Calculated properties

- amorphous InGaZnO4 cooled from the melt at 3 K/ps, Zn atom (neighbours O at 1.99, 1.99 and 2.02 Å; H at 1.73 Å; nearest metal Ga at 3.08 Å; 1.73 Å from the defect) at interstitial H (charge -1; as H on metal; nearest metals Zn at 1.7 Å, Ga at 1.8 Å, Ga at 3.0 Å, Zn at 3.3 Å and Ga at 3.3 Å): r²SCAN ΔSCF (remark: not checked against measurements; a learned potential made the glass; usually not the lowest form at this charge; includes a lasting rearrangement of the glass; without the cell's charged background, about 0.2 eV higher per unit of positive charge) core-level Zn 2p binding-energy shift (relative to its element's mean in the defect-free film) -0.23 eV